Simulation summary

1. bilayer of α-In2Se3-type In2S3 (fourfold side up) on α-In2Se3-type In2S3 (fourfold side down) midway between AbBcA BaCcB and AbBcA CbAaC stacking, under a vertical pressure of 4 GPa, sites lettered from the bottom, anions in capitals: r²SCAN+rVV10 (remark: not checked against measurements; a layer's own planes slip at some shifts, so it may keep its form only by symmetry) energy (enthalpy) relative to AbBcA BaCcB stacking 63.11 meV per unit cell, perpendicular distance between facing atomic planes of neighbouring layers 2.676 angstrom